DFT results

compound & symmetry & system & functional & remark & work function [eV] \\
\hline
LaY5Sb6 & C2/m & (010) surface, 13.1 Å film & r2SCAN+rVV10 & - & 4.05 \\
Rb$_{2}$TaCl$_{6}$ & Fm$\bar{3}$m, No. 225 & (111)-oriented surface, film 11.5 angstroms in thickness & GGA-PBEsol & - & 3.39 \\
Ag$_{4}$Cu$_{3}$Al & R3m, No. 160 & (11$\bar{2}$0)-oriented surface, film 7.0 angstroms in thickness & r²SCAN & - & 4.21 \\
Pt$_{2}$Sn$_{3}$ & R$\bar{3}$c, No. 167 & (10$\bar{1}$1)-oriented surface, film 5.6 angstroms in thickness & r²SCAN & - & 4.57 \\
Fe$_{2}$NiGa & I4/mmm, No. 139 & (100)-oriented surface, film 5.2 angstroms in thickness & HSE & - & 4.27 \\
Ti$_{3}$MoRh & Cmcm, No. 63 & (001)-oriented surface, film 6.6 angstroms in thickness & HSE12s & - & 4.50 \\
NbNi$_{8}$ & I4/mmm, No. 139 & (100)-oriented surface, film 3.7 angstroms in thickness & HSE & doubtful & 4.42 \\
BaPt$_{2}$In & P6$_{3}$/mmc, No. 194 & (11$\bar{2}$0)-oriented surface, film 11.6 angstroms in thickness & optPBE-vdW & - & 3.44 \\